Simulation summary

Compound  Symmetry  Case  Method  Surface energy σ [J/m2]
Y7Ta3O18  P-1  (001) surface  r2SCAN  2.63